Q: What does GAM give for Sn4PbSeTe4 (Cm) (remark: doubtful: it relaxed to a cell whose proportions differ from the given one's by over 8%)?
A: The energy of mixing ΔE_mix (reference states: Pb5SeTe4 and Sn5SeTe4, both in space group C2/m) is -42.65 meV/atom.

Q: What does HSE give for SnPb4SeTe4 (C2/m)?
A: The energy of mixing ΔE_mix (reference states: Pb5SeTe4 and Sn5SeTe4, both in space group C2/m) is -0.688 meV/atom.